formula & space group & method & result \\
\hline
cubic mercury indium oxide (HgIn$_{2}$O$_{4}$) & Fd$\bar{3}$m, cubic & r²SCAN+rVV10 & magnetic moment 0.00 μ_B/atom \\
trigonal Mg$_{2}$Ga$_{2}$Se$_{4}$S & P$\bar{3}$m1, trigonal & r²SCAN+rVV10 & average volume per atom 22.5 A^3/atom \\
monoclinic calcium copper hafnium sulfide (Ca$_{2}$Cu$_{2}$HfS$_{5}$) & C2/m, monoclinic & r²SCAN & ρ 4.70 g/cm3; formation energy with respect to competing phases 18 meV/atom; cohesive energy per atom 4.89 eV/atom \\
monoclinic Ti$_{2}$FeRu$_{4}$RhB$_{2}$ & P2/m, monoclinic & r²SCAN & ρ 9.13 g/cm3; formation energy with respect to competing phases -18 meV/atom; cohesive energy per atom 6.29 eV/atom; density of states at the Fermi energy 0.38 per eV per atom \\